Computed values

crystal & case & theory & remark & result \\
\hline
polar orthorhombic (Pca21) ZrO2 with Ge on 3.12% of the cation sites and Ce on 3.12% of the cation sites & stress-free, one quasi-random Zr30GeCeO64 cell, uniform polarization reversal with the polar and spacer layers swapping roles & r2SCAN+rVV10 & not checked against measurements & switching barrier 23.4 meV per formula unit; energy of the reversed state relative to the start, with the dopants left in place 1.5 meV per formula unit; spontaneous polarization (half the charge switched along c) 47.6 μC/cm² \\
wurtzite GaN with Zn on 37.5% of the cation sites and Mo on 12.5% of the cation sites & stress-free, one quasi-random Ga24Zn18Mo6N48 cell, lowest unconstrained path found for polarization reversal in 48 formula units & HSE06 on r2SCAN+rVV10 geometries & not checked against measurements; a structure wasn't relaxed in its final electronic state; a structure has almost no gap, so the k-mesh may be too coarse; sensitive to the k-mesh or electronic state & switching barrier 62.8 meV per formula unit \\
Pca2₁ HfO$_{2}$ with 12.5% Eu on cation sites, compensated by vacancies on 3.12% of O sites & fully relaxed, one Hf$_{28}$Eu$_{4}$O$_{62}$ SQS, lowest unconstrained polarization switching pathway found for 32 f.u. & r2SCAN+rVV10 & not checked against measurements & switching barrier 47.8 meV per formula unit \\
wz-GaN with a cation-site In concentration of 16.7% & (0001) film, equibiaxial strain -3%, one SQS realization (Ga$_{40}$In$_{8}$N$_{48}$), lowest unconstrained path found for polarization switching in 48 f.u. & r2SCAN+rVV10 & not checked against measurements & switching barrier 135.7 meV per formula unit \\
(Mg, W)-codoped w-AlN with Mg on 12.5% and W on 4.17% of cation sites & zero stress, one Al$_{40}$Mg$_{6}$W$_{2}$N$_{48}$ SQS supercell, coherent switching path through the planar layered-hexagonal structure & r²SCAN & not checked against measurements & switching barrier 145.6 meV per formula unit; energy of the reversed state relative to the start, with the dopants left in place 2.4 meV per formula unit; spontaneous polarization (half the charge switched along c) 126.0 μC/cm² \\
wurtzite GaN with Zn on 6.25% of the cation sites and W on 2.08% of the cation sites & stress-free, one quasi-random Ga44Zn3WN48 cell, lowest unconstrained path found for polarization reversal in 48 formula units & r2SCAN+rVV10 & not checked against measurements & switching barrier 110.1 meV per formula unit \\
La- and Ta-codoped o-Hf$_{0.5}$Zr$_{0.5}$O$_{2}$ (Pca2₁), La at 6.25% and Ta at 6.25% of the cation sublattice & biaxially strained (-2%) (001) film, single Hf$_{14}$Zr$_{14}$La$_{2}$Ta$_{2}$O$_{64}$ SQS, coherent polarization reversal by exchange of the polar and nonpolar spacer layers & r²SCAN & not checked against measurements & switching barrier 47.4 meV per formula unit; energy of the reversed state relative to the start, with the dopants left in place -4.3 meV per formula unit; spontaneous polarization (half the charge switched along c) 55.9 μC/cm² \\
Ba- and Mo-codoped o-HfO$_{2}$ (Pca2₁), Ba at 3.12% and Mo at 3.12% of the cation sublattice & fully relaxed, one Hf$_{30}$BaMoO$_{64}$ SQS, lowest unconstrained polarization switching pathway found for 32 f.u. & DFT-LDA & not checked against measurements & switching barrier 37.2 meV per formula unit \\
(Li, Ti)-codoped w-AlN with Li on 8.33% and Ti on 16.7% of cation sites & fully relaxed, one Al$_{36}$Ti$_{8}$Li$_{4}$N$_{48}$ SQS, lowest unconstrained polarization switching pathway found for 48 f.u. & DFT-LDA & not checked against measurements & switching barrier 65.9 meV per formula unit \\
Al/H co-substituted polar orthorhombic HfO$_{2}$, Al at 3.12% of the cation sublattice and H at 1.56% of the anion sublattice & 0 GPa, one Hf$_{31}$AlO$_{63}$H quasirandom supercell, spatially uniform +P to −P switching, tetragonal pathway & r2SCAN+rVV10 & not checked against measurements; the tetragonal structure is distorted & switching barrier 79.0 meV per formula unit; energy of the reversed state relative to the start, with the dopants left in place 15.9 meV per formula unit; spontaneous polarization (half the charge switched along c) 51.9 μC/cm² \\
polar orthorhombic (Pca21) HfO2 with Y on 6.25% of the cation sites and compensating vacancies on 1.56% of the O sites & (111) film at -3% biaxial strain, one quasi-random Hf30Y2O63 cell, lowest unconstrained path found for polarization reversal in 32 formula units & HSE06 on r2SCAN+rVV10 geometries & not checked against measurements; the path passes a structure below both polar states; the saddle is unconfirmed & switching barrier 16.4 meV per formula unit \\
Sc- and W-codoped o-Hf$_{0.5}$Zr$_{0.5}$O$_{2}$ (Pca2₁), Sc at 6.25% and W at 3.12% of the cation sublattice & mechanically free, single SQS configuration Zr$_{15}$Hf$_{14}$Sc$_{2}$WO$_{64}$, uniform polarization flip, spacer layers turn polar and polar layers turn into spacers & r²SCAN & not checked against measurements; another path to the same state is lower & switching barrier 59.4 meV per formula unit \\
(Ga, Lu)-codoped w-AlN with Ga on 4.17% and Lu on 4.17% of cation sites & zero stress, one Al$_{44}$Ga$_{2}$Lu$_{2}$N$_{48}$ SQS supercell, coherent switching path through the planar layered-hexagonal structure & HSE06 on r2SCAN+rVV10 geometries & not checked against measurements & switching barrier 228.9 meV per formula unit \\
Si- and Ti-codoped o-ZrO$_{2}$ (Pca2₁), Si at 3.12% and Ti at 3.12% of the cation sublattice & zero stress, single Zr$_{30}$SiTiO$_{64}$ SQS, homogeneous polarization switching via Pbcm, O ions crossing the cation planes & HSE06 on r2SCAN+rVV10 geometries & not checked against measurements; the polar phase is strongly distorted & switching barrier 168.2 meV per formula unit \\
polar orthorhombic (Pca21) Hf0.5Zr0.5O2 with Ba on 3.12% of the cation sites and compensating vacancies on 1.56% of the O sites & (111) film at 0% biaxial strain, one quasi-random Zr16Hf15BaO63 cell, uniform polarization reversal with the polar and spacer layers swapping roles & r2SCAN+rVV10 & not checked against measurements & switching barrier 67.2 meV per formula unit; energy of the reversed state relative to the start, with the dopants left in place 29.3 meV per formula unit; spontaneous polarization (half the charge switched along c) 49.3 μC/cm²; spontaneous polarization (normal to the film) 28.7 μC/cm² \\
wurtzite AlN with Mg on 16.7% of the cation sites and Zr on 16.7% of the cation sites & (0001) film at -3% biaxial strain, one quasi-random Al32Mg8Zr8N48 cell, uniform polarization reversal through the layered hexagonal structure & HSE06 on r2SCAN+rVV10 geometries & not checked against measurements & switching barrier 466.3 meV per formula unit \\